Formula; Space group; Method; Remark; Energy of mixing from WMo2CrC4 and TiMo2CrC4 in the Pmm2 structure [meV/atom]
TiWMo4Cr2C8; Fmm2, No. 42; r2SCAN; doubtful: it includes the strain energy of another functional's geometry; 7.404